DFT (r2SCAN) predicts that ordered Bi-for-P substitution (1 per 8 P sites) in InP (indium phosphide) [F$\bar{4}$3m, cubic] (charge-neutral In$_{8}$P$_{7}$Bi cell with F$\bar{4}$3m symmetry, under [111] uniaxial tensile stress, remaining stresses zero) has a distance between the In-P neighbours that the load stretches most (at 0% tensile strain) of 2.601 Å, a distance between the In-P neighbours that the load stretches most (at 1% tensile strain) of 2.616 Å, a distance between the In-P neighbours that the load stretches most (at 2.5% tensile strain) of 2.639 Å, a distance between the In-P neighbours that the load stretches most (at 5% tensile strain) of 2.684 Å, a distance between the In-P neighbours that the load stretches most (at 7.5% tensile strain) of 2.739 Å and a distance between the In-P neighbours that the load stretches most (at 10% tensile strain) of 2.807 Å.